Simulation summary

Calculations on a (110)-oriented surface of Co-Pt-Cu compound CoPt5Cu4 in P4/mmm (7.7 Å slab) with HSE06 yield an electronic DOS in a window of about ±0.2 eV centered on the Fermi energy of 0.310 states/eV per atom, a spin polarization around the Fermi energy of 0.36 % and a max. atomic spin moment ms of 2.489 μB.